LAK on r2SCAN geometries run on amorphous InGaO_x (In/Ga = 1/2), In atom (bonded to 6 O; to 5 O without the defect; 2.01 Å from the defect) at an O vacancy with two H 3.5 and 4.1 Å away (charge 0; as two H on metals; the missing O was bonded to 1 In and 2 Ga; the metals nearest to the vacant site are Ga at 2.0 Å, In at 2.0 Å, Ga at 2.3 Å, In at 3.0 Å and In at 3.5 Å) (remark: such values missed their lab check, which had only other elements; a learned potential made the glass) finished: ¹¹⁵In NQCC (C_Q) = -257 MHz
transition-state theory with Eckart tunneling on PBE0-D3(BJ)//ωB97X-D3(BJ) run on the gas-phase protolysis Nb(CH3)3Cl2 + HCOOH → Nb(HCOO)(CH3)2Cl2 + CH4 (remark: the same calculation in ωB97M-V missed its lab check on rates) finished: log₁₀[k∞(100 °C)/(cm³ molec⁻¹ s⁻¹)] = -17.6, log₁₀[k∞(200 °C)/(cm³ molec⁻¹ s⁻¹)] = -17.2, log₁₀[k∞(300 °C)/(cm³ molec⁻¹ s⁻¹)] = -16.8, log₁₀[k∞(400 °C)/(cm³ molec⁻¹ s⁻¹)] = -16.5
r2SCAN meta-GGA run on cobalt monosilicide (CoSi) (P2_13), iodine diffusing interstitially, I kicks out a host Si in its rest configuration, highest-energy saddle point for 3D diffusion, 4×Co and 2×Si around I, displaced host Co and Si finished: Bader charge on I = -0.47 e, volume of the I atom's Bader basin = 17.5 Å^3
r2SCAN + Landauer transport run on Ag substituting for Al at the (211) twin boundary in θ-CuAl2, 2.71 solute atoms per nm² (remark: this method missed its lab check on pure metals' clean boundaries; may include another fault beside the boundary; may not be converged) finished: excess specific resistance relative to the clean boundary = 0.277 fΩ m², RA = 1.19 fΩ m², mean probability of electron backscattering at the interface = 53.1 %, area-normalized Landauer conductance = 0.4460 ×10¹⁵ S/m²
rev-vdW-DF2 with HSE06 band edges run on PZT 50/50 (Pb2ZrTiO6) (R3m), Pt_Zr, Δμi = 0 for all elements, relative to the elemental phases (remark: not checked against measurements) finished: formation energy ΔEf with the Fermi level at the center of the bandgap = 8.98 eV, thermodynamically stable charge state at EF = E_VBM + Eg/2 = 0.00 e
r2SCAN meta-GGA run on tin (Sn) (I4_1/amd), white-tin-type structure, (010)[001] shear, other stresses relaxed finished: length of the most stretched Sn–Sn bond at 0% shear strain = 3.050 angstrom, length of the most stretched Sn–Sn bond at 1.4% shear strain = 3.056 angstrom, length of the most stretched Sn–Sn bond at 3.5% shear strain = 3.064 angstrom, length of the most stretched Sn–Sn bond at 5.2% shear strain = 3.075 angstrom, length of the most stretched Sn–Sn bond at 6.1% shear strain = 3.083 angstrom, length of the most stretched Sn–Sn bond at 7% shear strain = 3.093 angstrom
optB88-vdW//rev-vdW-DF2 run on adlayer of atomic F on Al/Cu-terminated η2-CuAl(001) (axes b < c < a), slab cell with a surface area of 1.23 nm² (remark: not checked against measurements; the surface itself rearranges; may be far too high, as forms that rebuild the surface were set aside) finished: adlayer formation energy per adsorbate at 8.1/nm², with gas-phase F2 as the reference state = -4.48 eV
RPBE ΔSCF on r2SCAN+rVV10 geometries run on bare NiSi(010), in the setting Pnma, whose b is the shortest axis, surface Si atom (bonded to 4 Ni and Si, and to Al of the adsorbate; 0.2 Å above the adsorbate-free surface's top heavy atom) beside intact adsorbed AlMeCl2, coverage 0.89 per nm² (remark: its lab check passed, but had no case like this; the thin slab distorts; the surface is metastable, as it has a lower form; at best metastable, as a reacted form is lower) finished: Si 2p3/2 core-level binding energy relative to EF (calibrated against one experimental peak) = 98.98 eV, Si 2p3/2 chemical shift referenced to the substrate's own Si 2p3/2 line = -0.70 eV
r2SCAN meta-GGA run on monoclinic zirconium dioxide (P2_1/c), Pt_Zr, overall spin moment 1 μB when the defect charge is -1, 0 μB when it is -2, metastable arrangement when it is -1 (remark: one charge is never the lowest (negative U)) finished: ΔQ (-1/-2) = 3.03 amu^½ Å, maximum atomic displacement between charge states -1 and -2 = 0.18 angstrom
r2SCAN on HSE06 geometries run on β-gallium(III) oxide, Li_Ga-Hf_Ga, charge +1, spin 1, on the Ga site with 4 O at a mean 1.84 Å and the Ga site with 6 O at a mean 2.00 Å, about C1 symmetry, nucleus: Hf with 6 O at 2.02 to 2.15 Å, part of the defect, 4.85 Å from the atom with the most spin finished: net spin within the atom's Voronoi cell = 0.000 electrons
DD-PBE0 on HSE06 geometries run on silicon (Si), S_Si-Au_Si, charge +1, spin 1, about C3v symmetry, nucleus: Si with 3 Si at 2.33 to 2.34 Å and 1 Au at 2.40 Å, 2.4 Å from the atom with the most spin, mean of 3 alike (remark: the ground state is unsure; the isotropic part lacks core polarization) finished: isotropic part of the ²⁹Si hyperfine tensor = -42.3 MHz, silicon-29 dipolar hyperfine coupling constant (A∥ − A_iso)/2 = -13.9 MHz
HISS run on α-Al2O3 (R-3c), Li on Al's site, net spin 0 μB at charge 0 and 1 μB at charge -1 (remark: one vibration describes it poorly; such values missed their lab check) finished: ħω_eff, charge state q = 0, along the 0/-1 configuration coordinate = 119 meV, electron–phonon coupling strength (Huang–Rhys factor) in charge state -1, from the geometry of charge state 0 = 110, ħω_eff, charge state q = -1, along the 0/-1 configuration coordinate = 53 meV, emission FWHM at 0 K for electron capture in charge state 0 = 1.37 eV
RPBE on r2SCAN+rVV10 geometries run on polar Pca2_1 Hf0.5Zr0.5O2(001) slab between the (110) faces of two tantalum electrodes shorted together, single-domain cation-ordered film of 8 cation layers, sharp interfaces, bcc Ta electrodes strained to the film lattice, P relative to cubic fluorite (remark: the same calculation in r2SCAN+rVV10 missed its lab check; includes any change in the interface's bonding) finished: switching-induced shift of the electron injection barrier (P away from minus toward the electrode) = -0.57 eV
r2SCAN+rVV10 run on a shorted capacitor of wurtzite AlN (0001) between Ni-ended NiSi2(001) electrodes, 8 cation planes thick, fluorite-type NiSi2 strained to fit the film, abrupt single-domain model, polarized from bottom to top, with one N vacancy in the outermost layer at the top interface, one per 75 Å², neutral cell, planes counted from the interface that the polarization points away from (remark: not checked against measurements; an electrode reconstructed) finished: mean net Bader charge on the cations of cation layer 1 = 2.39 e, mean net Bader charge on the cations of cation layer 2 = 2.40 e, mean net Bader charge on the cations of cation layer 3 = 2.40 e, mean net Bader charge on the cations of cation layer 4 = 2.40 e, mean net Bader charge on the cations of cation layer 5 = 2.40 e, mean net Bader charge on the cations of cation layer 6 = 2.40 e
r2SCAN+rVV10 run on 8-cation-layer unsupported (100) slab of polar Pmn2_1 HfO2, H2O adsorbed on both surfaces at 3 per 39 Å² each, indexed to lattice parameters 3.4, 5.1 and 3.8 Å (remark: not checked against measurements; sensitive to the arrangement of H) finished: absolute value of the vacuum-level discontinuity across the film = 0.00 eV, ionization potential change ΔI compared with the bare slab (bulk valence band top to vacuum level, both faces averaged) = 0.23 eV
DD-r2SCAN run on gallium arsenide (GaAs), Au_Ga, energetically preferred configuration in each charge state (remark: the spin is unsure) finished: defect relaxation volume for q = 0 = 4.0 Å^3, lower bound over defect orientations of the formation energy change per unit tensile biaxial strain in the (001) plane, defect charge 0 = -57 meV/%, maximum dE_f/dε over defect orientations for biaxial tensile strain in the (001) plane, charge state 0 = -4 meV/%, rate of change of the formation energy with uniaxial-stress tensile strain along [110], q = 0, lowest value over orientations = -66 meV/%, maximum ∂E_form/∂ε over orientations, uniaxial tension along [110] with lateral relaxation, charge state 0 = 10 meV/%
RPBE//rev-vdW-DF2 run on SiCl3CH3* → CH3* + SiCl3* on the Sc/Si-terminated ScSi(010) surface (lattice parameters c < a < b) (remark: not checked against measurements) finished: ΔrE for separately adsorbed species = -1.14 eV
r2SCAN meta-GGA run on zinc selenide (ZnSe), H_Se, net charge +1, off-centre H in the optimised geometry finished: on-site force constant of H along the softest direction = 1.4 eV/Å², intermediate principal value of the onsite force-constant tensor Φii of the hydrogen atom = 2.2 eV/Å², largest eigenvalue of the on-site force-constant matrix of H = 5.1 eV/Å²
DD-r2SCAN run on beta-silicon nitride (P6_3/m), H_i-Ge_Si, overall spin moment 1 μB when the defect charge is -2, 0 μB when it is -3, metastable arrangement when it is -2 (remark: it has rearranged away from the named sites; one charge is never the lowest (negative U); the pair isn't bound at some charges) finished: transition level ε(−2/−3) measured from the VBM = 5.22 eV, transition level ε(−2/−3) measured down from the CBM = 1.73 eV
RPBE run on Se diffusion in bulk Rh (remark: the same calculation in r2SCAN missed its lab check) finished: Se–V pair migration energy (Rh sites) = 1.34 eV
LAK on r2SCAN geometries run on amorphous In-Ga-Zn-O (In:Ga:Zn = 1:3:2), In atom (bonded to 6 O; 3.78 Å from the defect) at an O vacancy holding one H (charge +1; as H on metal; the missing O was bonded to 2 Ga and 2 Zn; nearest metals Zn at 1.7 Å, Ga at 1.9 Å, Ga at 2.3 Å, Zn at 2.4 Å and Ga at 3.4 Å) (remark: such values missed their lab check, which had only other elements; a learned potential made the glass) finished: ¹¹⁵In NQCC (C_Q) = -229 MHz
HSE06 ΔSCF on r2SCAN geometries run on amorphous In-Ga-Zn-O (In:Ga:Zn = 1:4:1), Ga atom (with a share of the trapped electrons; neighbours O at 1.86, 1.94 and 2.00 Å; nearest metal Ga at 2.49 Å; 2.25 Å from the defect) at an O vacancy (charge 0; the missing O was bonded to 3 Ga; nearest metals Ga at 2.2 Å, Ga at 2.3 Å, Ga at 2.3 Å, Zn at 2.8 Å and Ga at 3.1 Å) (remark: not checked against measurements; a learned potential made the glass; includes a lasting rearrangement of the glass) finished: ΔEB(Ga 2p) with respect to the pristine-film Ga average = -0.40 eV
r2SCAN meta-GGA run on ordered In0.25Al0.75P (P-43m), Ti_i, chemically ordered alloy finished: Ti–P nearest-neighbour bond length for charge +4 = 2.32 angstrom, Ti–P nearest-neighbour bond length for charge +3 = 2.35 angstrom, Ti–Al nearest-neighbour bond length for charge +2 = 2.62 angstrom, Ti–Al nearest-neighbour bond length for charge +1 = 2.59 angstrom
RPBE on r2SCAN geometries run on niobium disilicide (NbSi2) (P6_222), vanadium at an interstitial site (remark: not checked against measurements) finished: heat of solution of V from bulk vanadium = 3.25 eV
r2SCAN meta-GGA run on amorphous In-Ga-Zn-O (In:Ga:Zn = 1:2:1), Zn atom (bonded to 4 O; 2.49 Å from the defect) at interstitial H (charge -1; as a hydroxyl; nearest metals Zn at 2.5 Å, Zn at 2.5 Å, Ga at 2.6 Å, Ga at 2.6 Å and Ga at 2.9 Å) (remark: such values missed their lab check; a learned potential made the glass; metals trap two of the electrons, and in HSE06 such forms are almost never as stable as charge +1; includes a lasting rearrangement of the glass; the sign means little, as η is near 1) finished: ⁶⁷Zn C_Q = 10.5 MHz, asymmetry parameter η of the electric field gradient tensor = 0.94
HISS run on diamond (carbon), Sc_C, total magnetization (μB): 1 for q = 0, 0 for q = -1 (remark: such barriers missed their lab check, and real ones can be far lower) finished: Marcus-theory energy barrier to hole capture, initial charge -1 = 2.33 eV
RPBE//r2SCAN+rVV10 run on F-adsorbed HfN(100) (θ = 14.7 F/nm², initially adsorbate-free surface), reaction F(g) → F(surface), 0.81 nm² slab cell (remark: not checked against measurements; a rebuilt layer, which a real surface needn't reach; r2SCAN+rVV10's magnetism here may be an artefact) finished: avg. reaction energy, zero to current coverage = -5.37 eV
r2SCAN meta-GGA run on α-quartz silica (P3_221), K_i-C_O, total magnetization (μB): 1 for q = 0, 0 for q = -1 (remark: such barriers missed their lab check, and real ones can be far lower) finished: electron capture barrier Eb (classical, CCD, initial charge state q = 0) = 0.91 eV, non-radiative electron-capture barrier by Marcus theory, starting from charge state 0 = 0.95 eV, Marcus-theory energy barrier to hole capture, initial charge -1 = 1.08 eV
r2SCAN meta-GGA run on carbon interstitial close to the amorphous HfO2/amorphous InGaZn4O7 interface, 1.1 Å into the amorphous InGaZn4O7 from interface 2, bonded to 3 O at charge +4, bonded to 1 In + 2 O at charge 0 (remark: one site in one model; one charge is only metastable; not converged with the cell's size; an unsure charge correction; its depth differs with its charge; the same calculation in HSE06 missed its lab check) finished: defect level (+4/+3) above EV of a-InGaZn4O7 = 3.33 eV
r2SCAN meta-GGA run on rhodium aluminide (RhAl) (Pm-3m), Co_Rh, chemical-potential range limited by precipitation of the pure elements or by vacancies forming spontaneously, without other compounds as competing phases (remark: not checked against measurements) finished: solution energy of Co under Rh-rich conditions, relative to bulk Co = 1.10 eV, solution energy of Co under Al-rich conditions, relative to bulk Co = -0.68 eV
optB86b-vdW on r2SCAN geometries run on trimolybdenum silicide (Mo3Si) (Pm-3n), vacancy-assisted nickel migration, at a Mo lattice site with a paired Mo vacancy, rich limits bounded by the pure elements or by spontaneously forming vacancies, no competing compounds included (remark: the same calculation in r2SCAN missed its lab check; an upper bound; diffusion in real samples may be far faster) finished: diffusion activation energy at the equilibrium vacancy concentration under Mo-rich conditions = 3.72 eV, diffusion activation energy at the equilibrium vacancy concentration under Si-rich conditions = 3.31 eV
harmonic transition-state theory on r2SCAN+rVV10//rev-vdW-DF2 run on reaction Ir(C2H4)2(acac)* → Ir(CH3C(O)CC(CH3)O)(C2H4)2* + H* on Ir(111) precovered with 11.2 Al per nm², 1.61 nm² cell, acac: acetylacetonate (remark: the same calculation in rev-vdW-DF2 missed its lab check on clean surfaces' barriers; the barrier may be too high, as the path starts above the reactants' lowest state; the surface itself rearranges; the search may have missed a lower arrangement of the layer; may be too fast, as any rise to the separated fragments isn't counted) finished: log10 of the reactive sticking probability at 300 °C = 0.0